Simulation summary

Mn2ZnO6 (P-31m), (11-20) surface, 9.6 Å film by r²SCAN -> CBM depth below vacuum 6.92 eV